Computed values

compound & system & functional & zero-point vibrational energy [eV] \\
\hline
gaseous Ga(EtCp)Me2⁻ & doublet, anion of: (ethylcyclopentadienyl)dimethylgallium & ωB97X-D3(BJ) & 5.702 \\